Simulation summary

Crystal  Space group  Case  Theory  Density of states within about 0.2 eV of the Fermi energy [states/eV per atom]
monoclinic TaIr5  C2/m, No. 12  on the lattice of TaPt5  HSE06  0.602
hexagonal tin ditelluride  P6_3mc, No. 186  -3% biaxial strain in the (0001) plane  r²SCAN-L  0.359